amorphous phase of Y2Si2O7, one Ne atom, at one cell's bottleneck, in a ring of 2 Y, 2 Si and 4 O atoms, centred 1.51 Å from the nearest atom of the undisturbed glass, closest contact Ne to O 2.22 Å | rev-vdW-DF2 on r2SCAN+rVV10 geometries (remark: not checked against measurements; a learned potential made the glass; bonds of the glass change) | activation energy for permeation, from the gas phase to the top of the easiest path through the glass: 2.12 eV | energy barrier for diffusion along the easiest path through the glass (highest point minus lowest-energy site): 2.01 eV
amorphous phase of Hf2Si2O5N2, one H2 molecule | r2SCAN+rVV10 (remark: not checked against measurements; a learned potential made the glass; in some cells what the saddle joins is unconfirmed, or the barrier is only a lower bound for its path) | median activation energy of permeability for 5 model cells (peak of the lowest-barrier path across the glass, gas-phase reference): 1.01 eV | permeation activation energy EP including zero-point energy (highest point of the easiest path across the glass, gas-phase reference, 5-cell median): 1.16 eV | median Ea for diffusion (highest transition state on the easiest route through the glass vs. the most stable site, n = 5 cells): 1.13 eV | diffusion barrier including zero-point energy, from the lowest-energy site to the top of the easiest path through the glass (median over 5 cells): 1.12 eV
amorphous GeSe2, one CO molecule, at one cell's bottleneck, centred 2.15 Å from the nearest atom of the undisturbed glass, closest contact C to Se 3.03 Å | r2SCAN on r2SCAN+rVV10 geometries (remark: not checked against measurements; a learned potential made the glass) | activation energy for permeation, from the gas phase to the top of the easiest path through the glass: 0.63 eV | energy barrier for diffusion along the easiest path through the glass (highest point minus lowest-energy site): 0.69 eV
amorphous phase of Sc2O3, one triplet O2 molecule | r2SCAN on r2SCAN+rVV10 geometries (remark: not checked against measurements; a learned potential made the glass; the search can miss sites where the gas takes an electron or reacts; for the intact gas, which may also react with the glass; may be too low, as a cell with no path isn't counted; in some cells what the saddle joins is unconfirmed, or the gas is partly an ion, which semilocal DFT favours, or some of the gas's spin passes to the glass, or a lower path may be missing, or the top is approximate, as no saddle converged, or one of the path's saddles is unconfirmed, so the barrier may be too low) | median activation energy of permeability for 4 model cells (peak of the lowest-barrier path across the glass, gas-phase reference): 4.15 eV | median Ea for diffusion (highest transition state on the easiest route through the glass vs. the most stable site, n = 4 cells): 2.64 eV